cobalt monoboride in Pnma, applied [001]–[010] shear of +4.5% by DFT-r2SCAN → density of states within about 0.2 eV of the Fermi energy 0.206 states/eV per atom, energy relative to the unstrained structure 10.88 meV/atom, tangential stress 10.19 GPa
InGa3As2Sb2 in Amm2, at 8 GPa by B3LYP+SOC (remark: doubtful: the k-mesh, or the interpolation on it, may be too coarse) → calculated electronic band gap 0.55 eV
BeAg2GeO4 in I-4 by optB88-vdW (remark: doubtful: it includes the strain energy of another functional's geometry) → E_f -1.50 eV/atom
Ti2TaMoNb2C6 in C2 by PET-OMat-S (machine-learned potential) → Voigt–Reuss–Hill shear modulus 177.5 GPa, E_VRH 442.0 GPa, highest Γ-point phonon frequency of the simulation cell 700.5 1/cm, VRH Poisson's ratio 0.245, aggregate compressional wave velocity V_P 8.073 km s⁻¹, S-wave velocity of the polycrystalline material 4.690 km s⁻¹